First-principles data

| Crystal | Symmetry | System | Method | Result |
|---|---|---|---|---|
| ordered Si1.5Ge0.5C | Cmc2_1 | +1% uniaxial strain along [100] | HSE06 | lattice constant a 10.12 Å; lattice constant b 5.750 Å; lattice constant c 5.444 Å; density 3.795 g/cm³; mean distance to the nearest neighbour 1.988 Å; shortest distance from C to its first shell of neighbours 1.915 Å |
| Hf6PtSn | P-3 | - | PBEsol | volume 20 Å³ per atom |
| Ni3SbI3 | Pm | - | r2SCAN | mean distance from the Ni site to its 4 nearest neighbours 2.499 Å |
| CdSnSi2O7 | C2 | - | PBEsol | calculated band gap 2.8 eV |